Simulation summary

When the (010) surface of orthorhombic Ga4InPAs4 (space group Imm2) (6.0 Å film) is calculated with PET-MAD-S 1.6 (machine-learned potential), the specific surface energy is 0.72 J m-2.
When the (110) surface of tetragonal Cu2NiCo2 (space group I4mm) (5.2 Å film) is calculated with DFT-PBEsol, the specific surface energy is 2.46 J m-2.
When the (100) surface of orthorhombic Rh5Ge2Si (space group Pbam) (5.4 Å film) is calculated with DFT (r2SCAN), the specific surface energy is 1.74 J m-2.
When the (111) surface of AuCu3-type UPb3 (space group Pm-3m) (10.9 Å film) is calculated with LDA (VWN) (remark: not the ground state; doubtful: it includes the strain energy of another functional's geometry), the specific surface energy is 0.73 J m-2.
When the (001) surface of rocksalt potassium bromide (space group Fm-3m) (13.1 Å film) is calculated with DFT (LDA) (remark: doubtful: it includes the strain energy of another functional's geometry), the specific surface energy is 0.17 J m-2.
When the (0001) surface of rhombohedral Pb3Ba (space group R-3m) (14.3 Å film) is calculated with optB88-vdW (remark: doubtful: it includes the strain energy of another functional's geometry), the specific surface energy is 0.47 J m-2.
When the (100) surface of tetragonal Co2YGe2 (space group I4/mmm) (7.8 Å film) is calculated with PET-OMat-S (machine-learned potential), the specific surface energy is 1.65 J m-2.
When the (100) surface of tetragonal Al3AsSb2 (space group I-4m2) (8.5 Å film) is calculated with hybrid DFT (HSE06), the specific surface energy is 0.65 J m-2.
When the (11-20) surface of RuCo3 (space group P-6m2) (3.8 Å film) is calculated with DFT-PBEsol, the specific surface energy is 3.02 J m-2.
We ran vdW-DF2 on the (100) surface of ZrRu2Si2 (space group I4/mmm) (4.1 Å film) (remark: doubtful: it includes the strain energy of another functional's geometry) and found that its specific surface energy is 1.72 J m-2.
When the (110) surface of FeCo4Ga5 (space group P4/mmm) (8.0 Å film) is calculated with hybrid DFT (HSE06) (remark: doubtful: it includes the strain energy of another functional's geometry), the specific surface energy is 0.44 J m-2.
When the (100) surface of tetragonal ScLa2Mg5 (space group I4/mmm) (10.0 Å film) is calculated with DFT-PBEsol (remark: doubtful: the cells may differ in a second way, such as a distortion that only some of them made, so their differences needn't come from the stated change), the specific surface energy is 0.89 J m-2.
When the (110) surface of YAg8 (space group I4/mmm) (18.6 Å film) is calculated with hybrid DFT (HSE06) (remark: doubtful: it includes the strain energy of another functional's geometry), the specific surface energy is 0.79 J m-2.
When the (010) surface of In4AlP2Sb3 (space group Imm2) (8.8 Å film) is calculated with DFT-PBEsol, the specific surface energy is 0.52 J m-2.
When the (10-11) surface of Ba4Zn2In (space group R-3m) (14.6 Å film) is calculated with hybrid DFT (HSE06) (remark: doubtful: it includes the strain energy of another functional's geometry), the specific surface energy is 0.42 J m-2.
We ran r²SCAN+D3(BJ) on the (001) surface of orthorhombic Ga2ZnSr (space group Cmcm) (10.1 Å film) and found that its specific surface energy is 1.14 J m-2.